Calculated properties

Compound & Space group & Case & Theory & Density of states within about 0.2 eV of the Fermi level [states/eV per atom] & Energy relative to the unstrained cell [meV/atom] & Uniaxial stress, positive in tension [GPa] \\
\hline
rhombohedral Cu3 Mg2 S4 Te1 & R3m & +1.5% uniaxial deformation along [0001] & DFT (LDA) & 0.585 & 1.169 & 1.383 \\